Simulation summary

We ran r²SCAN on Hf at the [1-100](11-21) STGB in hcp Ru (tilt axis [1-100], boundary plane (11-21)) (substituting on the most compressed Ru site, one solute atom per 0.84 nm²) (remark: this method missed its lab check) and found that its segregation energy from a substitutional site in bulk Ru (negative if bound) is -0.13 eV.